Calculated properties

ωB97X-D3(BJ) predicts that the gas-phase protolysis RhCl(PF3)2 + (CH3)3CNH2 → Rh((CH3)3CNH)(PF3)2 + HCl has a Rh-N distance (new bond, first product) of 1.91 Å, a Rh-N Mayer BO (bond formed, product 1) of 0.99, a net atomic charge of Rh in the first product by Hirshfeld partitioning of 0.11 e, an interatomic distance R(H-Cl) of the newly created bond in the second product of 1.28 Å and a Mayer bond order (MBO) of the newly formed H–Cl bond in the second product of 0.99.